Within HSE06, Ni8V3Nb (#71) is found to have a computed band gap of 0.00 eV. Within r²SCAN, Ga3AlP3N (Pm) is found to have a volume of 17.5 Å³/atom.